Simulation summary

rVV10 predicts that P substituting for Sb (site 2 of 2) in hexagonal GeSb4Te7 (P-3m1) (1 in 12) has a theoretical gap between filled and empty levels of 0.135 eV.

LDA gives the (100) surface plane of tetragonal NiAgCu5 (I4mm) (d_slab = 6.6 Å) a density of states within about 0.2 eV of the Fermi level of 0.528 states/eV per atom.